First-principles data

## gas-phase dissociative ionization e⁻ + tBuBr → CH3CBrCH3⁺ + CH3 + 2 e⁻, parent molecule: tert-butyl bromide
CCSD(T)//ωB97X-D3(BJ) results
thermochemical onset at 0 K: 10.99 eV

## gas-phase dissociative ionization e⁻ + Cu(thd) → Cu + thd⁺ (rearranged) + 2 e⁻, thd: 2,2,6,6-tetramethyl-3,5-heptanedionato
r²SCAN-D4//ωB97X-D3(BJ) results
remark: not checked against measurements
thermochemical onset at 0 K: 9.58 eV

## the gas-phase dissociative electron attachment e⁻ + BMe2(NHtBu) → BMe(NHtBu) + CH3⁻
r²SCAN-D4//ωB97X-D3(BJ) results
remark: not checked against measurements
thermochemical onset at 0 K: 4.04 eV

## Mo⁺ + S + 2e⁻ channel of gas-phase MoS electron ionization
CCSD(T)//ωB97X-D3(BJ) results
remark: not checked against measurements; a large triples correction
thermochemical onset at 0 K: 10.81 eV

## the gas-phase ion-pair formation e⁻ + Ir(hfac)(CO) → Ir(hfac)⁻ + CO⁺ + e⁻, hfac: hexafluoroacetylacetonato
B2GP-PLYP-D3(BJ)//ωB97X-D3(BJ) results
remark: not checked against measurements
thermochemical onset at 0 K: 15.65 eV

## dissociative attachment process e + CrO₂Cl → Cl⁻ + CrO₂ in the gas phase
CCSD(T)//ωB97X-D3(BJ) results
remark: not checked against measurements; some of this molecule's thresholds have a large triples correction; spin-contaminated
thermochemical onset at 0 K: 0.17 eV

## gas-phase DEA reaction SiCl₂(PH₃) + e⁻ → SiCl(PH₃)⁻ + Cl
B2GP-PLYP-D3(BJ)//ωB97X-D3(BJ) results
remark: not checked against measurements; a ground state's spin is unsure
thermochemical onset at 0 K: 3.33 eV

## the gas-phase dissociative ionization e⁻ + GeMe3Cl → GeMe3 + Cl⁺ + 2 e⁻
PBE0-D3(BJ)//ωB97X-D3(BJ) results
remark: not checked against measurements
thermochemical onset at 0 K: 17.42 eV

## gas-phase ion-pair formation e⁻ + Se(OEt) → Se⁻ + OEt⁺ (rearranged) + e⁻
PBE0-D3(BJ)//ωB97X-D3(BJ) results
remark: not checked against measurements
thermochemical onset at 0 K: 6.72 eV

## Se⁺ + O + 2e⁻ channel of gas-phase SeO electron ionization
B2GP-PLYP-D3(BJ)//ωB97X-D3(BJ) results
remark: not checked against measurements
thermochemical onset at 0 K: 13.97 eV

## gas-phase dissociative ionization e⁻ + Hf(CH2Ph)Cl3 → HfCl3⁺ + CH2Ph + 2 e⁻
ωB97M-V//ωB97X-D3(BJ) results
remark: not checked against measurements
thermochemical onset at 0 K: 10.83 eV

## gas-phase reaction e + SnCl₂(AsH₃) → AsH₃⁺ + SnCl₂ + 2e
PBE0-D3(BJ)//ωB97X-D3(BJ) results
remark: not checked against measurements
thermochemical onset at 0 K: 10.09 eV

## the gas-phase ion-pair formation e⁻ + BHBr → BH⁺ + Br⁻ + e⁻
PBE0-D3(BJ)//ωB97X-D3(BJ) results
remark: not checked against measurements
thermochemical onset at 0 K: 10.27 eV

## dissociative attachment process e + NbF₃ → F⁻ + NbF₂ in the gas phase
PBE0-D3(BJ)//ωB97X-D3(BJ) results
remark: not checked against measurements; a ground state's spin is unsure
thermochemical onset at 0 K: 2.36 eV

## the gas-phase dissociative ionization e⁻ + AlF2 → AlF⁺ + F + 2 e⁻
B2GP-PLYP-D3(BJ)//ωB97X-D3(BJ) results
remark: not checked against measurements
thermochemical onset at 0 K: 14.12 eV

## the gas-phase dissociative ionization e⁻ + HfCl(OH)3 → Hf(OH)3 + Cl⁺ + 2 e⁻
CCSD(T)//ωB97X-D3(BJ) results
remark: not checked against measurements
thermochemical onset at 0 K: 18.24 eV

## gas-phase ion-pair formation e⁻ + Ru(OMe) → Ru⁺ + OCH3⁻ + e⁻
ωB97M-V//ωB97X-D3(BJ) results
remark: not checked against measurements; an atom's spin-orbit lowering may be too small
thermochemical onset at 0 K: 8.30 eV

## ion-pair production in the gas phase (e + SiH(NH₂) → SiH⁺ + NH₂⁻ + e)
ωB97M-V//ωB97X-D3(BJ) results
remark: not checked against measurements
thermochemical onset at 0 K: 11.64 eV

## gas-phase dissociative ionization e⁻ + Zr(iPr)(OMe)3 → Zr(OMe)3⁺ + iPr + 2 e⁻
B2GP-PLYP-D3(BJ)//ωB97X-D3(BJ) results
remark: not checked against measurements
thermochemical onset at 0 K: 8.50 eV

## gas-phase ion-pair formation e⁻ + nacnac → CH3NC(CH3)CHC(CH3)N⁺ (rearranged) + CH3⁻ + e⁻, parent molecule: the neutral radical of the N,N'-dimethyl-2,4-pentanediiminato ligand
ωB97M-V//ωB97X-D3(BJ) results
remark: not checked against measurements
thermochemical onset at 0 K: 8.38 eV

## gas-phase dissociative electron attachment e⁻ + Ta(OMe)2 → Ta(OMe)⁻ + OCH3
r²SCAN-D4//ωB97X-D3(BJ) results
remark: not checked against measurements; a ground state's spin is unsure
thermochemical onset at 0 K: 5.00 eV

## gas-phase dissociative electron attachment e⁻ + Ir(iPr-amd)(CO)2 → Ir(CO)2 + iPr-amd⁻, iPr-amd: N,N'-diisopropylacetamidinato
PBE0-D3(BJ)//ωB97X-D3(BJ) results
remark: not checked against measurements
thermochemical onset at 0 K: 2.72 eV

## the gas-phase dissociative electron attachment e⁻ + InHCl → InH + Cl⁻
PBE0-D3(BJ)//ωB97X-D3(BJ) results
remark: not checked against measurements
thermochemical onset at 0 K: -0.74 eV

## the gas-phase dissociative ionization e⁻ + SiHClBr2 → SiClBr2 + H⁺ + 2 e⁻
ωB97M-V//ωB97X-D3(BJ) results
remark: not checked against measurements
thermochemical onset at 0 K: 17.26 eV